DFT results

| Formula | Case | Method | Remark | Average nearest-neighbour bond length in cation plane 7 starting from the polarisation's positive face [Å] | Average nearest-neighbour bond length in cation plane 8 starting from the polarisation's positive face [Å] |
|---|---|---|---|---|---|
| substrate-free HfO2 film with a thickness of 8 cation layers, cut parallel to the (011) plane of the polar Pca21 crystal | polar c axis, F⁻ adsorption on the positive face and F-for-O substitution on the negative face, 1 of each per 37 Å² surface cell | r2SCAN+rVV10 | not checked against measurements | 2.133 | 2.073 |